| Compound | Space group | Case | Method | Outward shift δz of outer H atoms with respect to mid-slab [angstrom] |
|---|---|---|---|---|
| C24H26Cd2N4O10 | P-1, #2 | (-111)-oriented surface, outermost layer H, subsurface 2 H | r2SCAN+rVV10 | -0.76 |